Computed values

With r2SCAN meta-GGA, we obtain for AgAsSe2 [R-3m, no. 166] (remark: doubtful) a N(E) within ~0.2 eV of E_F of 0.077 states/eV per atom.
Calculations on Na2LiNi3O6 (sodium lithium nickel oxide) [P-1, no. 2] with RPBE yield a N(E) within ~0.4 eV of E_F of 0.299 states/eV per atom, a spin polarisation of the electronic states near the Fermi level of 82.06 % and a largest on-site spin moment of 0.762 μB.